Calculated properties

HSE06 hybrid DFT predicts that a Fe<sub>2</sub>Pt<sub>3</sub>(010) slab (Fdd2) (9.7 Å film) (remark: doubtful: the cells may differ in a second way, such as a distortion that only some of them made, so their differences needn't come from the stated change) has a magnetic moment per atom of 1.62 μB/atom.
PET-OMat-S (machine-learned potential) predicts that a Pt<sub>6</sub>NiZn<sub>2</sub>(001) slab (Fmmm) (11.7 Å film) has a surface formation energy of 1.66 J/m^2.
PET-OMat-S (machine-learned potential) predicts that V<sub>3</sub>C (Pmmn) has a polycrystalline shear modulus in the Voigt-Reuss-Hill approximation of 87.31 GPa, an E<sub>VRH</sub> of 228.1 GPa, a Poisson's ratio (Hill) of 0.306, a v<sub>L</sub> (polycrystal) of 7.321 km s⁻¹, a transverse sound velocity v<sub>t</sub> of the polycrystalline aggregate of 3.869 km s⁻¹ and an elastic Debye temperature θ<sub>D</sub> of 566.7 K.
HSE06 hybrid DFT gives a Nb<sub>2</sub>RhAl<sub>3</sub>(10-10) slab (P6<sub>3</sub>/mmc) (4.5 Å film) (remark: doubtful: it includes the strain energy of another functional's geometry) a surface formation energy of 2.12 J/m^2.
HSE06 hybrid DFT predicts that MgRu<sub>2</sub>Al<sub>3</sub> (P4/mmm) has a computed bandgap energy of 0.00 eV.
HISS predicts that a CsRbCd<sub>2</sub>P<sub>2</sub>(11-20) slab (P-3m1) (6.6 Å film) has an ionization potential of 4.16 eV.
DFT (PBEsol) predicts that ZnTa2O6 (C2) has an average distance between Ta and its 2 nearest neighbours of 1.851 Å.
PET-MAD-S 1.6 (machine-learned potential) predicts that the (110) face of marshite (CuI) (8.4 Å film) has a surface formation energy of 0.16 J/m^2.
r2SCAN+SOC gives Sc2Pt5Zn (Pbam) a near-Fermi-level density of states (DOS, window half-width ≈ 0.4 eV) of 0.144 states/eV per atom.
SG4 predicts that a Hf<sub>2</sub>Ir(100) slab (I4/mmm) (6.5 Å film) has a surface formation energy of 2.68 J/m^2.
HSE06+D3(BJ) gives Sb substituting for Se in NbMoS3Se (P1) (1 in 6) a substitution energy of 1.24 eV.
BLYP gives a neutral N vacancy in Sr5IrSnN2 (P4/mmm) (36-atom cell, from the pure elements) (remark: not the ground state; doubtful: it includes the strain energy of another functional's geometry) a ΔE<sub>f</sub> of 2.55 eV.
DD-RSH-CAM gives the Se<sub>Be</sub> defect in orthorhombic BeSiN<sub>2</sub> (Pna2<sub>1</sub>) (6.25% Se) a computed width of the largest electronic gap close to E<sub>F</sub> of 4.215 eV and a computed energy of the lowest unoccupied state relative to the highest occupied state of 4.215 eV.
r2SCAN meta-GGA gives a Ti<sub>2</sub>NbGe<sub>6</sub>(001) slab (C222) (6.7 Å film) a surface formation energy of 1.68 J/m^2.
HSE06 hybrid DFT gives SrBi<sub>2</sub>O<sub>6</sub> (P-31m) a computed width of the largest electronic gap close to E<sub>F</sub> of 2.922 eV and a computed energy of the lowest unoccupied state relative to the highest occupied state of 2.922 eV. In the lab, SrBi2O6 (P-31m) shows an optical gap of 1.93 eV (diffuse reflectance).
BLYP predicts that an IrNiSi(110) slab (F-43m) (7.7 Å film) (remark: doubtful: it includes the strain energy of another functional's geometry) has a surface formation energy of 1.38 J/m^2.